DFT results

formula & symmetry & theory & result \\
\hline
LaRh3SiB & P-6m2 & DFT-LDA & mass density 9.21 g/cm³; decomposition energy (negative if stable) 69 meV per atom; total DOS at the Fermi energy 0.23 per eV per atom \\
CsAsTeO6 & P312 & r²SCAN & theoretical electronic band gap 3.74 eV \\